DFT-r2SCAN predicts that an H atom (of a hydroxyl; nearest O at 0.977 and 1.75 Å; its O has Zn at 1.91 Å (which has 4 O), In at 2.26 Å (4 O)) at interstitial H (charge -1; as a hydroxyl; nearest metals Zn at 2.3 Å, Ga at 2.3 Å, In at 2.6 Å, In at 2.8 Å and In at 2.8 Å) in low-density a-InGaZnO<sub>4</sub> (ρ = 4.75 g/cm³) (remark: such values missed their lab check, which had only other elements; a learned potential made the glass; it may ionize in a larger cell; metals trap two of the electrons, and in HSE06 such forms are almost never as stable as charge +1; includes a lasting rearrangement of the glass) has a ²H quadrupole coupling constant C_Q of 0.248 MHz and an electric-field-gradient (EFG) asymmetry η of 0.03.